{"compound": "PdAuAl2", "space_group": "Fm-3m", "method": "HSE06 hybrid DFT", "DOS near EF (about ±0.4 eV) [states/eV per atom]": 0.174}
{"compound": "Cr3Ta4C7", "space_group": "R3", "system": "spins 120° order", "method": "GGA-PBEsol", "DOS near EF (about ±0.4 eV) [states/eV per atom]": 0.466, "largest atomic spin magnetic moment [μB]": 0.017}
{"compound": "Ta3Hf2Si4", "space_group": "P2_1/c", "method": "r²SCAN+SOC", "DOS near EF (about ±0.4 eV) [states/eV per atom]": 0.319}
{"compound": "Al2PdSr", "space_group": "P2_1/m", "method": "r2SCAN meta-GGA", "DOS near EF (about ±0.4 eV) [states/eV per atom]": 0.437, "Hill-averaged shear modulus GH [GPa]": 34.71, "polycrystalline Young's modulus (Hill) [GPa]": 86.42, "Poisson's ratio (Hill)": 0.245, "longitudinal wave velocity of the polycrystalline aggregate [km s⁻¹]": 4.742, "polycrystalline shear wave velocity [km s⁻¹]": 2.756}
{"compound": "Cu5Au", "space_group": "P2_1/m", "system": "on the lattice of AuZn5", "method": "GGA-PBEsol", "DOS near EF (about ±0.4 eV) [states/eV per atom]": 0.336}
{"compound": "NiPtSi2", "space_group": "Pm", "system": "-0.8% biaxial strain in the (001) plane", "method": "r2SCAN meta-GGA", "DOS near EF (about ±0.4 eV) [states/eV per atom]": 0.279, "E_strain [meV per atom]": 1.668, "mean in-plane normal stress in the tension-positive convention [GPa]": -2.428}
{"compound": "Sn3Nb2SSe9", "space_group": "P3m1", "method": "SG4", "DOS near EF (about ±0.4 eV) [states/eV per atom]": 0.303}
{"compound": "Pb2MnGa2O6", "space_group": "R-3m", "system": "at 5 GPa", "method": "DFT-LDA", "DOS near EF (about ±0.4 eV) [states/eV per atom]": 0.288, "spin polarization near EF [%]": 53.45, "largest atomic spin magnetic moment [μB]": 3.842}